First-principles data

When a neutral silver-site vacancy in orthorhombic Li2AgAlN2 [Pmn21] (supercell size: 24 atoms) is calculated with DFT-PBE (remark: doubtful), the total magnetic moment per cell is 0.499 μB and the maximum local spin moment is 0.106 μB.